crystal	symmetry	method	result
triclinic C16H14IN3Te2	P1, no. 1	r²SCAN+D3(BJ)	volume per atom 12.4 Å³ per atom
trigonal SrNa2Se2	P-3m1, no. 164	HSE06	theoretical minimum direct band gap 3.335 eV; hole eff. mass (directional harmonic avg.) 1.323 mₑ